Calculated properties

formula; case; functional; remark; transition-state energy referenced to the reactants at infinite separation [eV]; ΔE‡ (from the adsorbed state) [eV]
amorphous SiO2 surface bearing 4.1 OH groups per nm²; "reaction MoF6 → MoF5* + F* at a full inhibitor layer of acetylacetone (enol) (bound by Hacac → C5H7O2* + H*; 0.7 per nm²), 1.45 nm² supercell"; rev-vdW-DF2//r2SCAN+rVV10; "not checked against measurements; from a constrained structure, not a true saddle; one patch of a glass that a learned potential made; the slab has a lower form"; 0.35; 0.95